Calculated properties

Ca4GeTe2S3 (space group C2), -1.6% uniaxial strain along [100] | HSE06 | first-shell S bond distance (max.): 3.058 angstrom | mean transverse normal strain: 0.341 %
CoPbRhTi (space group F-43m, No. 216) | HISS (remark: not the ground state) | density of electronic states g(E) within roughly 0.2 eV on either side of the Fermi level: 0.082 states/eV per atom | spin polarisation near the Fermi level: 99.81 % | Hill-averaged shear modulus G_H: 55.62 GPa | Hill Young's modulus E_H: 150.4 GPa | elastic tensor component C11: 212.0 GPa | elastic tensor component C12: 148.3 GPa